{"formula": "the reaction N2H4* → 2 NH2* on Ru(0001) precovered with 1.3 (Cp) per nm²", "case": "1.59 nm² cell", "xc": "r2SCAN+rVV10//rev-vdW-DF2", "remark": "the same calculation in rev-vdW-DF2 missed its lab check on clean surfaces' barriers; any barrier to entering the layer is left out", "transition-state energy relative to the gas-phase reactant [eV]": -1.23}